Calculated properties

Within r2SCAN on HSE06 geometries, the point defect W_Zr in monoclinic ZrO₂ (charge 0, spin 1, about C1 symmetry, nucleus: Zr with 7 O at 2.06 to 2.26 Å, 3.45 Å from the atom with the most spin) (remark: hardly checked against measurements for such a metal; the isotropic part is numerically unsure by about 3 MHz; the isotropic part lacks core polarization; in a test radical the isotropic part was over 25% off the all-electron value) is found to have an isotropic hyperfine parameter a for zirconium-91 of -4.84 MHz.